crystal & symmetry & theory & result \\
\hline
tetragonal La$_8$Ge$_5$Sb & I$\bar{4}$ & DFT-r2SCAN & elastic constant (C11) 97.2 GPa; elastic constant (C12) 28.3 GPa; elastic constant (C13) 29.6 GPa; elastic constant (C33) 103 GPa; elastic constant (C44) 25.8 GPa; elastic constant (C66) 24.4 GPa \\
orthorhombic Nb$_2$Ti$_3$B$_6$ & Cmmm & DFT-r2SCAN & elastic constant (C44) 218 GPa; elastic constant (C55) 250 GPa; elastic constant (C66) 221 GPa \\